Simulation summary

Within mBEEF, Lu2TeH4 in R-3m (remark: doubtful: the cell isn't fully relaxed) is found to have a hole mass (harmonic mean over directions) of 0.130 m_e.
PbHgTeSe in Cm was studied in DFT (PBEsol) (remark: doubtful), where its hole mass (harmonic mean over directions) equals 0.610 m_e.